Calculated properties

## amorphous In-Zn oxide (In:Zn = 1:3), O atom (of those within 4 Å) whose 1s level changes most at an O vacancy holding one H (charge +1)
HSE06 on r2SCAN geometries results
remark: such values missed their lab check; a learned potential made the glass; some sites aren't minima in HSE06; some sites include a lasting rearrangement of the glass
size of the quadrupole coupling C_Q of ¹⁷O (mean over 21 sites): 3.00 MHz
size of the quadrupole coupling C_Q of ¹⁷O (lowest of 21 sites): 1.16 MHz
size of the quadrupole coupling C_Q of ¹⁷O (highest of 21 sites): 5.22 MHz
scatter (1σ) of the size of the quadrupole coupling C_Q of ¹⁷O (over 21 sites): 1.06 MHz
size of the quadrupole coupling C_Q of ¹⁷O (mean over the 4 sites where it's bonded to 2 In and 2 Zn): 3.61 MHz
size of the quadrupole coupling C_Q of ¹⁷O (mean over the 10 sites where it's bonded to 1 In and 3 Zn): 2.90 MHz

## amorphous InGaZnO4 (cooled at 270 K/ps), hydroxyl's O at interstitial H (charge -1; with two electrons trapped on metals)
LAK on r2SCAN geometries results
remark: such values missed their lab check; a learned potential made the glass; some sites may ionize in a larger cell; some sites aren't minima in HSE06; most sites include a lasting rearrangement of the glass; most sites are probably less stable than at charge +1
size of the quadrupole coupling C_Q of ¹⁷O (mean over the 6 sites where it's bonded to 2 In and 1 Zn): 5.09 MHz
size of the quadrupole coupling C_Q of ¹⁷O (mean over the 5 sites where it's bonded to 1 In and 2 Zn): 5.90 MHz

## amorphous In-Zn oxide (In:Zn = 1:5), O atom (of those within 4 Å) whose 1s level changes most at an O vacancy holding one H (charge -1; with two electrons trapped on metals)
HSE06 on r2SCAN geometries results
remark: such values missed their lab check; a learned potential made the glass; most sites may ionize in a larger cell; some sites include a lasting rearrangement of the glass; most sites are probably less stable than at charge +1
size of the quadrupole coupling C_Q of ¹⁷O (mean over the 6 sites where it's bonded to 4 Zn): 2.74 MHz

## amorphous Ga-Zn oxide (Ga:Zn = 5:1), O atom (of those within 4 Å) whose 1s level changes most at interstitial H (charge -1)
LAK on r2SCAN geometries results
remark: such values missed their lab check; a learned potential made the glass; some sites include a lasting rearrangement of the glass; most sites probably have a lower form
size of the quadrupole coupling C_Q of ¹⁷O (mean over the 4 sites where it's bonded to 3 Ga and 1 Zn): 3.25 MHz

## amorphous In-Zn oxide (In:Zn = 2:1), O atom (of those within 4 Å) whose 1s level changes most at interstitial H (charge -1)
HSE06 on r2SCAN geometries results
remark: such values missed their lab check; a learned potential made the glass; some sites may ionize in a larger cell; some sites aren't minima in HSE06; some sites include a lasting rearrangement of the glass; most sites probably have a lower form
size of the quadrupole coupling C_Q of ¹⁷O (mean over the 6 sites where it's bonded to 3 In): 4.75 MHz
size of the quadrupole coupling C_Q of ¹⁷O (mean over the 10 sites where it's bonded to 3 In and 1 Zn): 2.77 MHz
size of the quadrupole coupling C_Q of ¹⁷O (mean over the 4 sites where it's bonded to 4 In): 3.17 MHz
size of the quadrupole coupling C_Q of ¹⁷O (mean over the 3 sites where it's bonded to 1 In and 2 Zn): 4.44 MHz